DFT results

| formula | space group | system | functional | depth of the donor charge transition level from the CBM [eV] | acceptor energy level EA measured from the top of the valence band [eV] | energy separation between the deepest defect level and the nearest band edge [eV] | defect formation energy of the +1 hydrogen interstitial at the valence band edge with respect to gaseous H2 [eV] |
|---|---|---|---|---|---|---|---|
| Nb2TeSe3I4 | P1 | hydrogen in an interstitial position | r2SCAN+rVV10, against HSE06's band edges | 1.37 | 0.76 | 0.76 | 1.30 |
| rynersonite (CaTa2O6) | - | hydrogen in an interstitial position | r2SCAN, against HSE06's band edges | 0.66 | 4.46 | 0.66 | -2.82 |